Calculated properties

Task: estimate the MACE-MPA-0 (machine-learned potential) result for rhombohedral Zr2Ti2CN3 [R-3m] (-0.75% biaxial strain in the (0001) plane).
Answer: volume per atom 11.0 Å3/atom

Q: What does B3LYP give for trigonal Zn4S3Se [P3m1]?
A: The calculated direct band gap is 2.985 eV.

Q: What does PBE+D3(BJ) give for orthorhombic Ge3Si3N8 [Imm2] (+2.25% uniaxial strain along [100]) (remark: doubtful)?
A: The orientationally averaged effective hole mass (harmonic average) is 0.775 mₑ.

In the lab, Ta2N (hexagonal L'3, P63/mmc) shows a formation enthalpy of -64.7 kcal/mol (298 K).
Task: estimate the r²SCAN result for tetragonal Ta2N [I4_1/amd] (remark: doubtful: it includes the strain energy of another functional's geometry).
Answer: E_f -0.94 eV atom⁻¹